Simulation summary

formula	symmetry	method	result
RuTa3S8	Imm2	r²SCAN+rVV10	nearest neighbours (Ru–S) 2.39 Å; nearest neighbours (Ta–S) 2.44 Å
LuNa5O16W4	I4_1/a	r2SCAN	distance to the next valence band 0.00 eV